compound & symmetry & case & theory & remark & result \\
\hline
HfO2 & Pca21, #29 & phosphorus incorporated on the hafnium sublattice (PHf), μ_i = μ_i(pure element) for every species & r2SCAN with HSE06 band edges & not checked against measurements & formation energy with the Fermi level at midgap 7.31 eV; stable charge state q at midgap E_F 1 e \\
alpha-Si3N4 & - & titanium interstitial (Ti_{i}), μ_i = μ_i(pure element) for every species & r2SCAN with HSE06 band edges & a lower state may be missing; not checked against measurements & formation energy with the Fermi level at midgap 2.08 eV; stable charge state q at midgap E_F 2 e \\
3C-SiC & - & iron incorporated on the carbon sublattice (FeC), μ_i = μ_i(pure element) for every species & HSE06 & a hybrid suits this metal reservoir poorly; not checked against measurements & formation energy with the Fermi level at midgap 5.10 eV; stable charge state q at midgap E_F 2 e; formation energy at the VBM for charge state +3 2.44 eV; formation energy at the VBM for charge state +2 2.87 eV; formation energy at the VBM for charge state +1 4.03 eV; formation energy at the VBM for charge state 0 5.93 eV \\
diamond cubic Si & - & substitutional sulfur atom (SSi), μ_i = μ_i(pure element) for every species & rev-vdW-DF2 with HSE06 band edges & not checked against measurements & formation energy with the Fermi level at midgap 1.05 eV; stable charge state q at midgap E_F 1 e \\
α-Ga2O3 & R-3c, #167 & arsenic incorporated on the oxygen sublattice (AsO), μ_i = μ_i(pure element) for every species & HSE06 & not checked against measurements & formation energy with the Fermi level at midgap 5.84 eV; stable charge state q at midgap E_F 5 e; formation energy at the VBM for charge state +5 -5.76 eV; formation energy at the VBM for charge state +4 -3.37 eV; formation energy at the VBM for charge state +3 -0.77 eV; formation energy at the VBM for charge state +1 4.97 eV \\
polar orthorhombic ZrO2 & - & titanium incorporated on the zirconium sublattice (TiZr), μ_i = μ_i(pure element) for every species & r2SCAN with HSE06 band edges & not checked against measurements & formation energy with the Fermi level at midgap 1.76 eV; stable charge state q at midgap E_F 0.00 e \\
alpha-AlF3 & R-3c, #167 & beryllium incorporated on the aluminum sublattice (BeAl), μ_i = μ_i(pure element) for every species & HSE06 & a lower state may be missing; not checked against measurements & formation energy with the Fermi level at midgap 3.82 eV; stable charge state q at midgap E_F -1 e; formation energy at the VBM for charge state +1 5.74 eV; formation energy at the VBM for charge state 0 7.23 eV; formation energy at the VBM for charge state -1 9.08 eV \\
YAl3N4 & Cm, #8 & antimony incorporated on the aluminum sublattice (SbAl), ordered compound, not a random alloy, Wyckoff site 2a, 4 × N at d_avg = 1.96 Å, Δμ_i = 0 for every element i (relative to the pure element) & r2SCAN with HSE06 band edges & not checked against measurements & formation energy with the Fermi level at midgap 4.62 eV; stable charge state q at midgap E_F 2 e \\
zinc-blende BP & - & oxygen interstitial (O_{i}), μ_i = μ_i(pure element) for every species & HSE06 & a lower state may be missing; not checked against measurements & formation energy with the Fermi level at midgap 0.05 eV; stable charge state q at midgap E_F 0.00 e; formation energy at the VBM for charge state 0 0.05 eV \\
rutile (TiO2) & - & molybdenum interstitial (Mo_{i}), μ_i = μ_i(pure element) for every species & rev-vdW-DF2 with HSE06 band edges & a lower state may be missing; an unsure finite-size correction; not checked against measurements & formation energy with the Fermi level at midgap -3.13 eV; stable charge state q at midgap E_F 6 e \\
ordered Ge0.25Si0.75 & P-4m2, #115 & lanthanum incorporated on the silicon sublattice (LaSi), chemically ordered alloy, 2g lattice site, coordination shell of 2 Si and 2 Ge with mean radius 2.38 Å, atoms exchanged with the pure elemental phases & HSE06 & a hybrid suits this metal reservoir poorly; not checked against measurements & formation energy with the Fermi level at midgap 2.30 eV; stable charge state q at midgap E_F 0.00 e; formation energy at the VBM for charge state +1 1.95 eV; formation energy at the VBM for charge state 0 2.30 eV; formation energy at the VBM for charge state -1 2.80 eV \\
bixbyite Y2O3 & - & argon interstitial (Ar_{i}), μ_i = μ_i(pure element) for every species & rev-vdW-DF2 with HSE06 band edges & a lower state may be missing; not checked against measurements & formation energy with the Fermi level at midgap 3.97 eV; stable charge state q at midgap E_F 0.00 e \\